Computed values

compound & space group & case & method & remark & result \\
\hline
Ta2RuCo3Ni2 & Cmmm & - & r2SCAN meta-GGA & - & mass density 12.61 g/cm^3; average nearest-neighbour interatomic distance 2.574 Å; length of lattice vector a 7.351 Å; b-axis lattice constant 7.409 Å; c 3.660 Å; mean interatomic distance between cobalt and its 12 nearest neighbouring atoms 2.597 Å \\
L12 CrPt3 & Pm-3m & Fe substituting for Pt, 1 in 24 & r2SCAN meta-GGA & - & electronic density of states near the Fermi level (within about 0.4 eV) 1.029 states/eV per atom; spin polarisation of the electronic states near the Fermi level 47.87 %; net spin magnetization integrated over the cell 29.3 μ_B; maximum local spin moment 3.563 μ_B \\
BiBaS$_2$F & No. 129 & (100) surface, film 10.5 angstroms in thickness & HISS+SOC & doubtful: it includes the strain energy of another functional's geometry & E$_{surf}$ 0.53 J/m² \\
delafossite PdCoO2 & R-3m & Hf substituting for Pd, 1 in 7 & DFT (PBEsol) & - & substitution energy -3.46 eV \\